DFT results

Task: estimate the r2SCAN meta-GGA result for cubic V<sub>6</sub>IrGa (Pm-3, cubic).
Answer: ⟨q<sub>Bader</sub>⟩(V) 0.60 e, ⟨q<sub>Bader</sub>⟩(Ir) -2.45 e and ⟨q<sub>Bader</sub>⟩(Ga) -1.15 e

Q: What does r2SCAN meta-GGA give for tetragonal Ba<sub>2</sub>Au<sub>5</sub>Ga (I4mm, tetragonal)?
A: The unscreened plasma frequency is 4.16 eV, the √⟨v_F²⟩ is 7.09 ×10⁵ m/s, the ρλ is 21.2 ×10⁻¹⁶ Ω m², the minimum plasma frequency is 2.85 eV, the maximum plasma energy ħω_p is 4.68 eV and the product of resistivity and electron mean free path along the most favourable axis is 17.4 ×10⁻¹⁶ Ω m².

Task: estimate the r2SCAN meta-GGA result for tetragonal MgZr<sub>3</sub>N<sub>4</sub> (I4/mmm, tetragonal).
Answer: color coordinate L* 78, CIELAB a* 7, CIELAB b* (+ yellow, − blue) 56 and colour coordinate C* (CIELAB) 56

Task: estimate the r2SCAN meta-GGA result for cubic AgCdCr<sub>4</sub>Se<sub>8</sub> (F-43m, cubic).
Answer: enthalpy of formation -0.74 eV per atom

Task: estimate the r2SCAN+U result for triclinic Na<sub>2</sub>Ni<sub>3</sub>O<sub>5</sub> (P-1, triclinic).
Answer: average Bader volume of Na 7.0 Å³, average Bader volume of Ni 8.3 Å³ and average Bader volume of O 11.4 Å³

Q: What does r2SCAN meta-GGA give for La3Rh7Pd2 (R-3m)?
A: The R(450 nm) is 56 %, the R(550 nm) is 60 %, the R(633 nm) is 63 % and the R(650 nm) is 64 %.

Q: What does r2SCAN meta-GGA give for orthorhombic TaMo<sub>3</sub>B<sub>2</sub>C<sub>2</sub> (Amm2, orthorhombic)?
A: The stiffness matrix element C<sub>11</sub> is 613 GPa, the stiffness matrix element C<sub>12</sub> is 217 GPa, the stiffness matrix element C<sub>13</sub> is 173 GPa, the stiffness matrix element C<sub>22</sub> is 599 GPa, the stiffness matrix element C<sub>23</sub> is 179 GPa and the stiffness matrix element C<sub>33</sub> is 631 GPa.

Q: What does r2SCAN+rVV10 give for spinel Y<sub>2</sub>MgTe<sub>4</sub>?
A: The n-type DOS effective mass is 0.33 m₀, the conduction band effective density of states N<sub>c</sub> at 300 K is 4.8e+18 cm^-3, the energy offset of the second conduction band from the first is 0.59 eV, the effective hole mass is 0.69 m₀, the valence-band density-of-states effective mass is 1.6 m₀ and the N<sub>V</sub> (300 K) is 4.9e+19 cm^-3.

Task: estimate the r2SCAN meta-GGA result for tetragonal Ni<sub>6</sub>ZnAl (P4/mmm, tetragonal).
Answer: Ni 3d orbital occupancy per atom 8.9, mean energy of the filled nickel 3d states measured from the Fermi level -1.94 eV, Zn 3d orbital occupancy per atom 10, mean energy of the filled zinc 3d states measured from the Fermi level -7.22 eV, Al 3p orbital occupancy per atom 2.5 and mean energy of the filled aluminum 3p states measured from the Fermi level -4.30 eV

In the lab, FePO4 (heterosite, Pnma) shows a refractive index of 1.86 (at 589 nm, least principal value, natural mineral, may contain Mn).
Task: estimate the r2SCAN+U shifted to the HSE06 gap result for FePO4 (Pc).
Answer: static index of refraction (electronic only) 1.64, electronic contribution to the dielectric constant 2.70, refractive index at 589 nm 1.68, birefringence in the long-wavelength limit 0.021, double refraction for 589 nm light 0.025 and Abbe number 22

Q: What does r2SCAN meta-GGA give for rhombohedral VB<sub>3</sub> (R-3m, rhombohedral)?
A: The V 3d orbital occupancy per atom is 3.9, the mean energy of the filled vanadium 3d states measured from the Fermi level is -2.71 eV, the B 2p orbital occupancy per atom is 2.5 and the mean energy of the filled boron 2p states measured from the Fermi level is -5.65 eV.

Task: estimate the r2SCAN+rVV10 result for orthorhombic ZrF<sub>4</sub> (zirconium(IV) fluoride) (Ccce, orthorhombic).
Answer: Zr 4d orbital occupancy per atom 1.4, barycentre of the filled part of the Zr 4d band referenced to the valence band edge E<sub>v</sub> -3.00 eV, F 2p orbital occupancy per atom 5.5 and barycentre of the filled part of the F 2p band referenced to the valence band edge E<sub>v</sub> -1.63 eV

Task: estimate the r2SCAN+rVV10 result for triclinic C<sub>14</sub>H<sub>14</sub>ClNO<sub>4</sub> (P-1, triclinic).
Answer: electron effective mass at 2° from the c axis 1.4 m₀ and effective mass of conduction electrons along a direction inclined 2° to the reciprocal lattice vector a* 33 m₀

Task: estimate the r2SCAN meta-GGA result for monoclinic Na<sub>2</sub>C<sub>2</sub>O<sub>4</sub>N<sub>8</sub>·3H<sub>2</sub>O (C2, monoclinic).
Answer: ⟨q<sub>Bader</sub>⟩(Na) 0.90 e, ⟨q<sub>Bader</sub>⟩(C) 1.50 e, ⟨q<sub>Bader</sub>⟩(O) -0.87 e, ⟨q<sub>Bader</sub>⟩(N) -0.30 e and ⟨q<sub>Bader</sub>⟩(H) 0.62 e

Q: What does r2SCAN meta-GGA give for orthorhombic SrPd<sub>5</sub>Sn<sub>3</sub> (Cmcm, orthorhombic)?
A: The Pd 4d orbital occupancy per atom is 9.4, the mean energy of the filled palladium 4d states measured from the Fermi level is -3.12 eV, the Sn 5s orbital occupancy per atom is 1.5, the mean energy of the filled tin 5s states measured from the Fermi level is -7.76 eV, the Sn 5p orbital occupancy per atom is 2.8 and the mean energy of the filled tin 5p states measured from the Fermi level is -3.15 eV.

Q: What does r2SCAN with spin–orbit coupling give for rhombohedral CuAs<sub>2</sub>Cl (R3m, rhombohedral)?
A: The spin splitting ΔE<sub>VB</sub> is 32 meV and the conduction band spin-splitting energy is 47 meV.

Q: What does r2SCAN meta-GGA give for hexagonal Sc<sub>3</sub>P<sub>2</sub>Te (P6<sub>3</sub>/mmc, hexagonal)?
A: The D(E<sub>F</sub>) is 0.27 per eV per atom.

Task: estimate the r2SCAN+rVV10 result for tetragonal La<sub>2</sub>YMgO (P4/mmm, tetragonal).
Answer: average Bader volume of La 29.9 Å³, average Bader volume of Y 25.8 Å³, average Bader volume of Mg 27.8 Å³ and average Bader volume of O 13.0 Å³

Q: What does r2SCAN+rVV10 give for Ba2Ca2P2O (I4/mmm)?
A: The modulus of rigidity is 35.7 GPa, the Young's modulus E is 87.9 GPa, the Poisson ratio (ν) is 0.23, the ρ is 4.04 g cm⁻³, the bulk modulus B is 54.1 GPa and the universal anisotropy index (5G_V/G<sub>R</sub> + K<sub>V</sub>/K<sub>R</sub> − 6) is 0.57.

Q: What does r2SCAN meta-GGA give for tetragonal Ac<sub>2</sub>AuO<sub>2</sub> (I4/mmm, tetragonal)?
A: The enthalpy of formation is -2.71 eV per atom.

Q: What does r2SCAN meta-GGA give for cubic BaSc<sub>2</sub>O<sub>4</sub> (Fd-3m, cubic)?
A: The K/μ is 3.98, the longitudinal sound velocity v<sub>L</sub> is 6.15 km/s, the shear sound velocity is 2.67 km/s, the average sound velocity is 3.01 km/s, the Debye temperature is 364 K and the minimum lattice thermal conductivity is 1.0 W/m·K.

Task: estimate the r2SCAN meta-GGA result for orthorhombic Ni<sub>4</sub>Pd<sub>2</sub>Pt (Cmmm, orthorhombic).
Answer: total magnetic moment per atom 0.57 μB per atom

Task: estimate the HSE06 hybrid DFT result for triclinic Pd(O<sub>2</sub>)F<sub>2</sub> (P-1, triclinic).
Answer: theoretical band gap E<sub>g</sub> 2.16 eV

Task: estimate the r2SCAN meta-GGA result for cubic K<sub>4</sub>Ca(CN<sub>2</sub>)<sub>3</sub> (Im-3m, cubic).
Answer: theoretical minimum vertical gap between the valence and conduction bands 4.29 eV